According to transition-state theory on optB88-vdW//r²SCAN+rVV10, the reaction Ru(C5H5)(CO)2* + H2 → RuH(CO)2* + CpH on amorphous SiO2 with 4.1 OH per nm², carrying the product of O-H* + RuCpEt(CO)2 → O-Ru(C5H5)(CO)2* + C2H6 (1.45 nm² supercell, gas pressure 10 Pa) (remark: not checked against measurements; one patch of a glass that a learned potential made; the precursor's own reaction is doubtful; the slab has a lower form; with estimated vibrations) has a log10 of the forward rate constant from the adsorbed state (s⁻¹) at 250 °C of -5.2. According to transition-state theory on optB88-vdW//r²SCAN+rVV10, the reaction N-[C6H12BO2]* + MoO2Cl2 → N-MoOCl2(O[C6H12BO2])* at a full inhibitor layer of pinacolborane (bound by HBpin + H* → BC6H12O2* + H2; 1.7 per nm²), less one molecule per cell, on amorphous Si₃N₄ with 4.3 NH₂ and 4.3 NH per 100 Å² of surface (1.16 nm² supercell, gas pressure 10 Pa) (remark: not checked against measurements; its edge-sharing tetrahedra may be unusually reactive; one patch of a glass that a learned potential made; the slab has a lower form; with estimated vibrations) has a log10 of the forward rate constant from the adsorbed state (s⁻¹) at 400 °C of -3.6.